Simulation summary

We ran r2SCAN+U+rVV10 on Co<sub>2</sub>LiRbBr<sub>8</sub> (P-1, No. 2) and found that its shortest Co–Br bond length is 2.32 Å, its shortest Li–Br bond length is 2.71 Å and its shortest Rb–Br bond length is 3.67 Å.
When GaTlFr<sub>2</sub>Cl<sub>6</sub> (Fm-3m, No. 225) is calculated with r2SCAN+rVV10, the energy above the ground-state hull is 21 meV atom⁻¹, the density is 4.99 g cm⁻³ and the heat of formation with spin-orbit effects included is -1.753 eV atom⁻¹.
We ran r2SCAN meta-GGA on Sn<sub>3</sub>IrLa<sub>3</sub>Ge<sub>2</sub> (P-62m, No. 189) and found that its mean Bader atomic volume of lanthanum is 23.4 Å³, its mean Bader atomic volume of iridium is 24.9 Å³, its mean Bader atomic volume of tin is 25.6 Å³ and its mean Bader atomic volume of germanium is 27.5 Å³.
We ran r2SCAN meta-GGA on GaNi<sub>4</sub>Mg<sub>3</sub> (I4/mmm, No. 139) and found that its real permittivity ε′ at 633 nm is -6.4 and its optical dielectric constant (imaginary part, 633 nm) is 12.
When Al<sub>7</sub>Ag<sub>5</sub> (Pmm2, No. 25) is calculated with r2SCAN meta-GGA, the electron occupation of the 4d subshell per silver atom is 9.8, the normalized first moment of the occupied Ag 4d projected density of states about E<sub>F</sub> is -5.68 eV, the electron occupation of the 3p subshell per aluminum atom is 2.3 and the normalized first moment of the occupied Al 3p projected density of states about E<sub>F</sub> is -4.26 eV.
We ran r2SCAN meta-GGA on Al<sub>2</sub>AuIr<sub>2</sub>MnTi<sub>2</sub> (P-4m2, No. 115) and found that its K<sub>0</sub> is 213 GPa.
When Ni<sub>4</sub>MgLa<sub>2</sub>Si<sub>3</sub> (P-4m2, No. 115) is calculated with r2SCAN meta-GGA, the V<sub>zz</sub>(La) is -7.40 ×10²¹ V/m², the asymmetry parameter of the electric field gradient at La is 0.62, the absolute value of eQV_zz/h at the lanthanum nucleus is 36.8 MHz, the highest-frequency La NQR line is 7.58 MHz, the V<sub>zz</sub>(Mg) is 1.31 ×10²¹ V/m² and the asymmetry parameter of the electric field gradient at Mg is 0.00.
When Pt<sub>2</sub>FeK<sub>2</sub>O<sub>6</sub> (C2/m, No. 12) is calculated with HSE06 hybrid DFT, the calculated E<sub>g</sub> (direct) is 1.73 eV and the calculated E<sub>g</sub>^SOC is 1.77 eV.
When Ca2TaIr4Ge3 (P-4m2) is calculated with r2SCAN meta-GGA, the density of states at the Fermi energy is 0.58 per eV per atom.
When RhCaKH<sub>6</sub> (F-43m, No. 216) is calculated with r2SCAN meta-GGA, the electronic band gap at the r2SCAN level without SOC is 3.34 eV.
When Os<sub>5</sub>Tb<sub>12</sub>C<sub>15</sub> (P-62m, No. 189) is calculated with r2SCAN meta-GGA, the K<sub>0</sub> is 126 GPa.
We ran r2SCAN meta-GGA on La2BiH2I (P-3m1) and found that its formation enthalpy is -1.12 eV atom⁻¹.
When YNi2Sn2 (I4/mmm) is calculated with r2SCAN meta-GGA, the electron occupation of the 4d subshell per yttrium atom is 2.1, the normalized first moment of the occupied Y 4d projected density of states about E<sub>F</sub> is -2.22 eV, the electron occupation of the 3d subshell per nickel atom is 9.0, the normalized first moment of the occupied Ni 3d projected density of states about E<sub>F</sub> is -1.76 eV, the electron occupation of the 5s subshell per tin atom is 1.4 and the normalized first moment of the occupied Sn 5s projected density of states about E<sub>F</sub> is -8.08 eV.
We ran r2SCAN meta-GGA on LiHgPu2O8 (Cmmm) and found that its formation enthalpy is -2.09 eV atom⁻¹.
We ran r2SCAN meta-GGA on Sn<sub>5</sub>GaMg<sub>6</sub> (P2/m, No. 10) and found that its hyperbolic bandwidth is 0.24 eV and its interband ε<sub>2</sub> averaged over 800–2500 nm is 20.
We ran r2SCAN meta-GGA on Al<sub>3</sub>RhZr<sub>2</sub> (P6<sub>3</sub>/mmc, No. 194) and found that its R(450 nm) is 46 %, its R(550 nm) is 51 %, its R(633 nm) is 52 % and its R(650 nm) is 53 %.
We ran r2SCAN+rVV10 shifted to the HSE06 gap on ScK<sub>3</sub>S<sub>3</sub> (C2/m, No. 12) and found that its E<sub>onset</sub> (direct absorption, α = 1/μm) is 4.10 eV, its calculated excess of the optical onset over the energy gap is 0.45 eV, its E<sub>onset</sub> (direct absorption, α = 10/μm) is 4.71 eV, its direct absorption coefficient at 589 nm is 0.00 per μm and its ideal solar conversion efficiency of a 0.5 micron thick PV cell without phonon-assisted absorption is 0.1 %.
When CuAlCl4 (P-42c) is calculated with r2SCAN meta-GGA, the V<sub>zz</sub>(Cu) is -0.36 ×10²¹ V/m², the asymmetry parameter of the electric field gradient at Cu is 0.00, the absolute value of eQV_zz/h at the copper nucleus is 1.92 MHz, the highest-frequency Cu NQR line is 0.958 MHz, the V<sub>zz</sub>(Al) is -0.125 ×10²¹ V/m² and the asymmetry parameter of the electric field gradient at Al is 0.26.
We ran r2SCAN meta-GGA on Ti2RhPt6 (C2/m) and found that its wavelength of the reflectance dip is 610 nm and its reflectance at the local minimum of the reflection spectrum is 61 %.
When CaLaTiO4 (Aem2) is calculated with r2SCAN+U, the average QTAIM charge of Ca is 1.58 e, the average QTAIM charge of La is 2.07 e, the average QTAIM charge of Ti is 2.03 e and the average QTAIM charge of O is -1.42 e.
When K2CdSb(SH)S3 (P-1) is calculated with r2SCAN+rVV10 shifted to the HSE06 gap, the RI (λ = 589 nm, close to the ac-plane normal) is 2.13, the refractive index at 589 nm for light polarized at 6° to a is 2.25 and the n at 589 nm along the indicatrix axis 6° from the crystallographic c axis is 2.31.
We ran r2SCAN meta-GGA on In<sub>4</sub>Mg<sub>2</sub>Ba<sub>3</sub> (C2/m, No. 12) and found that its formation enthalpy is -0.46 eV atom⁻¹.
When MnCu<sub>2</sub>SiTe<sub>4</sub> (I-42m, No. 121) is calculated with r2SCAN+rVV10, the avg. spin mag. moment per Mn (own + induced) is 5 μB.
When Na3NpSn2Se6 (C2/m) is calculated with r2SCAN+rVV10, the shortest Np–Se bond length is 2.82 Å, the shortest Sn–Se bond length is 2.91 Å and the shortest Na–Se bond length is 2.99 Å.
When SnTl<sub>2</sub>K<sub>2</sub>Br<sub>6</sub> (C2/m, No. 12) is calculated with r2SCAN+rVV10, the electron DOS effective mass is 0.60 m₀, the CB effective density of states at room temperature is 1.2e+19 cm⁻³, the energy of the next conduction band above the lowest one is 0.52 eV, the m<sub>h</sub> is 1.7 m₀, the density of states effective mass of holes is 4.8 m₀ and the effective DOS N<sub>v</sub> (T = 300 K) is 2.6e+20 cm⁻³.
When Rb2V4O9 (P42/m) is calculated with r2SCAN+U, the electron DOS effective mass is 18 m₀, the CB effective density of states at room temperature is 1.9e+21 cm⁻³, the E(next same-spin CB) − E(lowest CB) is 0.00 eV, the m<sub>h</sub> is 17 m₀, the density of states effective mass of holes is 17 m₀ and the effective DOS N<sub>v</sub> (T = 300 K) is 1.7e+21 cm⁻³.
When La4Fe (Fdd2) is calculated with r2SCAN meta-GGA, the density of states at the Fermi energy is 0.90 per eV per atom.
When AgCaAs (P4/nmm, No. 129) is calculated with r2SCAN meta-GGA, the electron DOS effective mass is 0.064 m₀, the CB effective density of states at room temperature is 4.1e+17 cm⁻³, the energy of the next conduction band above the lowest one is 0.59 eV, the m<sub>h</sub> is 0.25 m₀, the density of states effective mass of holes is 0.52 m₀ and the effective DOS N<sub>v</sub> (T = 300 K) is 9.3e+18 cm⁻³.
When CoFeHf (Imma, No. 74) is calculated with r2SCAN meta-GGA, the R(450 nm) is 57 %, the R(550 nm) is 58 %, the R(633 nm) is 60 % and the R(650 nm) is 60 %.
We ran r2SCAN+U on RuMnCoO<sub>6</sub> (P4<sub>2</sub>nm, No. 102) and found that its shortest Co–O bond length is 1.88 Å, its shortest Mn–O bond length is 1.88 Å and its shortest Ru–O bond length is 1.90 Å.
We ran r2SCAN meta-GGA on GaCaB<sub>3</sub>O<sub>7</sub> (Cmme, No. 67) and found that its hole mass along the a-axis is 0.86 m₀, its m<sub>h</sub>* (∥ b) is 2.3 m₀ and its m<sub>h</sub>* (∥ c) is 2.8 m₀.
We ran HSE06 hybrid DFT on Ho<sub>2</sub>Te<sub>5</sub>O<sub>13</sub> (P-1, No. 2) (remark: 4f levels left out) and found that its calculated band gap is 4.17 eV.